InAg (P4/mmm, No. 123) was studied in PBE+D3(BJ), where its cell volume per atom equals 20.1 Å³/atom.
Within DFT-PBEsol, In4PN3 (P-43m, No. 215) is found to have a B_0 of 110 GPa.